DFT results

| crystal | symmetry | case | functional | remark | result |
|---|---|---|---|---|---|
| CdSbO2Cl | #11 | (010) surface plane, film thickness 8.0 Å | DFT-HSE06 | - | electron affinity 3.11 eV |
| RhZn2Ga | #194 | - | DFT-r2SCAN | - | mean atomic volume 15.1 Å3/atom |
| Ga2AlN2P | P3m1 | neutral Ga vacancy (next to 1 N), 24-atom cell | DFT-PBEsol | - | density of states within about 0.4 eV of the Fermi energy 0.138 states/eV per atom |
| Mg2LaZn2 | #139 | - | PET-OMat-S (machine-learned potential) | - | lowest optical-branch frequency at the BZ center (negative for an imaginary mode) 88.93 cm-1 |
| Ca2AuNi3Ge4 | #115 | neutral Au antisite on the Ni site (5-fold site), relative to the pure elements, supercell of 30 atoms | PET-OMat-S (machine-learned potential) | - | energy of formation 0.38 eV |
| ScHf4Zn5 | #123 | (110) surface plane, film thickness 6.9 Å | DFT-PBEsol | - | calculated electronic band gap 0.00 eV |
| NbMoAl2 | #99 | - | HISS | - | density of states within about 0.4 eV of the Fermi energy 0.459 states/eV per atom; Hill-averaged shear modulus GH 65.24 GPa; Hill-averaged Young's modulus 172.9 GPa; Poisson's ratio from the Hill-averaged bulk and shear moduli 0.325; longitudinal wave speed cL in a polycrystal 6.343 km s⁻¹; polycrystalline transverse sound velocity 3.228 km s⁻¹ |
| Ni8Ga2Sb | - | (001) surface slab, thickness ≈ 11 Å, indices referred to the ordered cell, Ru substituted for the outermost Ni | DFT-HSE06 | doubtful | work function 4.21 eV |
| ScRuGa3 | #221 | Zn at the Ga position (14-fold site), 1-in-18 replacement | DFT-r2SCAN | doubtful | substitutional energy 0.22 eV |
| Pb3Sn2HgTe6 | #6 | neutral H at an interstitial site, relative to the pure elements, supercell of 24 atoms | DFT-HSE06 | doubtful: it includes the strain energy of another functional's geometry | energy of formation 1.40 eV |
| KHg4Bi2As | #123 | - | DFT-HSE06 | doubtful: it includes the strain energy of another functional's geometry | E_f -0.01 eV per atom |
| Ti2WMoC3 | P1 | Hf substituting for Ti (site 2 of 2), 1 in 8 | DFT-HSE06 | doubtful: it includes the strain energy of another functional's geometry | substitutional energy 0.41 eV |